formula & space group & functional & result \\
\hline
Ra2LuPoO6 & Fm-3m & r2SCAN & average Bader volume of Ra 26.3 Å3; average Bader volume of Lu 11.4 Å3; average Bader volume of Po 13.4 Å3; average Bader volume of O 14.5 Å3 \\
La2Mg4CuAg & Amm2 & r2SCAN & average Bader volume of La 28.2 Å3; average Bader volume of Mg 14.1 Å3; average Bader volume of Cu 39.6 Å3; average Bader volume of Ag 42.8 Å3 \\
CsKNaSb & P-3m1 & r²SCAN+rVV10 & average Bader volume of Cs 43.1 Å3; average Bader volume of K 26.0 Å3; average Bader volume of Na 14.3 Å3; average Bader volume of Sb 76.8 Å3 \\
MnAs2 & Pnnm & r2SCAN & average Bader volume of Mn 11.5 Å3; average Bader volume of As 22.0 Å3 \\
W4PCl11 & P1 & r²SCAN+U+rVV10 & average Bader volume of W 14.5 Å3; average Bader volume of P 16.8 Å3; average Bader volume of Cl 28.6 Å3 \\
Na4PoS & I41/amd & r²SCAN+rVV10 & average Bader volume of Na 10.9 Å3; average Bader volume of Po 71.9 Å3; average Bader volume of S 51.7 Å3 \\
Ba2CdPoO6 & Fm-3m & r2SCAN & average Bader volume of Ba 23.6 Å3; average Bader volume of Cd 12.9 Å3; average Bader volume of Po 11.2 Å3; average Bader volume of O 14.1 Å3 \\
Ra2Y(BO3)2Cl & P21/m & r2SCAN & average Bader volume of Ra 28.5 Å3; average Bader volume of Y 12.3 Å3; average Bader volume of B 1.7 Å3; average Bader volume of O 15.9 Å3; average Bader volume of Cl 33.2 Å3 \\
K3Li2AlF9 & P-3m1 & r2SCAN & average Bader volume of K 16.5 Å3; average Bader volume of Li 3.0 Å3; average Bader volume of Al 3.0 Å3; average Bader volume of F 13.6 Å3 \\
Sn6Sb2AsTe3 & C2/m & r²SCAN+rVV10 & average Bader volume of Sn 24.8 Å3; average Bader volume of Sb 32.1 Å3; average Bader volume of As 27.3 Å3; average Bader volume of Te 35.3 Å3 \\
NbVCrFe & F-43m & r2SCAN & average Bader volume of Nb 15.2 Å3; average Bader volume of V 11.5 Å3; average Bader volume of Cr 14.1 Å3; average Bader volume of Fe 14.8 Å3 \\
NiRhSe6 & P-1 & r2SCAN & average Bader volume of Ni 14.8 Å3; average Bader volume of Rh 15.2 Å3; average Bader volume of Se 25.7 Å3 \\
MgIrGa & I4mm & r2SCAN & average Bader volume of Mg 5.2 Å3; average Bader volume of Ir 24.6 Å3; average Bader volume of Ga 15.6 Å3 \\
PtCu4Au4 & I4/mmm & r2SCAN & average Bader volume of Pt 17.6 Å3; average Bader volume of Cu 11.1 Å3; average Bader volume of Au 17.7 Å3 \\
Ca5Ge2P6 & Pbam & r2SCAN & average Bader volume of Ca 13.8 Å3; average Bader volume of Ge 17.1 Å3; average Bader volume of P 31.3 Å3 \\
CaYPd4Sn2 & P-6m2 & r2SCAN & average Bader volume of Ca 13.4 Å3; average Bader volume of Y 15.1 Å3; average Bader volume of Pd 22.2 Å3; average Bader volume of Sn 23.1 Å3 \\
Ti2BC & Cmcm & r2SCAN & average Bader volume of Ti 8.7 Å3; average Bader volume of B 11.4 Å3; average Bader volume of C 13.2 Å3 \\
PtB & I4/mmm & r2SCAN & average Bader volume of Pt 20.0 Å3; average Bader volume of B 7.3 Å3 \\
OsTe2Cl12 & P-1 & r²SCAN+rVV10 & average Bader volume of Os 13.6 Å3; average Bader volume of Te 19.0 Å3; average Bader volume of Cl 29.0 Å3 \\
scheelite-type KTcO4 & - & r2SCAN & average Bader volume of K 19.5 Å3; average Bader volume of Tc 10.5 Å3; average Bader volume of O 17.7 Å3 \\
Ti2Fe4Ga3 & P-3m1 & r2SCAN & average Bader volume of Ti 10.0 Å3; average Bader volume of Fe 13.6 Å3; average Bader volume of Ga 14.5 Å3 \\
TlLuS2 & R-3m & r2SCAN & average Bader volume of Tl 29.2 Å3; average Bader volume of Lu 13.9 Å3; average Bader volume of S 28.6 Å3 \\
PbTiSiO5 & C2/c & r2SCAN & average Bader volume of Pb 19.9 Å3; average Bader volume of Ti 6.9 Å3; average Bader volume of Si 2.9 Å3; average Bader volume of O 13.9 Å3 \\
C21H14BrNO & P-1 & r²SCAN+rVV10 & average Bader volume of C 10.3 Å3; average Bader volume of H 6.5 Å3; average Bader volume of O 12.3 Å3; average Bader volume of N 22.0 Å3; average Bader volume of Br 36.3 Å3 \\
VCl4 & P-1 & r²SCAN+U+rVV10 & average Bader volume of V 9.7 Å3; average Bader volume of Cl 32.5 Å3 \\
La6Sn2NF & Fm-3m & r²SCAN+rVV10 & average Bader volume of La 25.3 Å3; average Bader volume of Sn 43.0 Å3; average Bader volume of N 13.3 Å3; average Bader volume of F 10.9 Å3 \\
LaIr2B2 & Fddd & r2SCAN & average Bader volume of La 20.1 Å3; average Bader volume of Ir 19.6 Å3; average Bader volume of B 8.6 Å3 \\
MgHfPd2Ga2 & P-3m1 & r2SCAN & average Bader volume of Mg 5.8 Å3; average Bader volume of Hf 14.5 Å3; average Bader volume of Pd 22.8 Å3; average Bader volume of Ga 17.3 Å3 \\
KSmGeSe4 & P21 & r²SCAN+rVV10 & average Bader volume of K 22.1 Å3; average Bader volume of Sm 18.8 Å3; average Bader volume of Ge 14.6 Å3; average Bader volume of Se 36.0 Å3 \\
Ta2PdSe4S2 & C2/m & r²SCAN+rVV10 & average Bader volume of Pd 17.9 Å3; average Bader volume of Ta 12.6 Å3; average Bader volume of Se 26.0 Å3; average Bader volume of S 23.4 Å3 \\
Cs2AgAlAs2 & Ibam & r²SCAN+rVV10 & average Bader volume of Cs 36.3 Å3; average Bader volume of Ag 21.2 Å3; average Bader volume of Al 7.6 Å3; average Bader volume of As 35.0 Å3 \\
Ba2Ni7P4 & Pmn21 & r2SCAN & average Bader volume of Ba 23.7 Å3; average Bader volume of Ni 12.5 Å3; average Bader volume of P 17.0 Å3 \\